When In/Nb co-substituted Pca2₁ HfO2 (In on 12.5% of cation sites, Nb on 12.5% of cation sites) (fully relaxed (zero stress), one Hf24In4Nb4O64 SQS realization, single ferroelectric domain, Voigt axes 1 ∥ long lattice vector and 3 ∥ P counted from fluorite) is calculated with DFT-PBEsol (remark: not checked against measurements), the elastic constant C11 is 324 GPa, the elastic constant C22 is 372 GPa, the elastic constant C33 is 363 GPa, the elastic constant C23 is 125 GPa, the elastic constant C13 is 95 GPa and the elastic constant C12 is 129 GPa.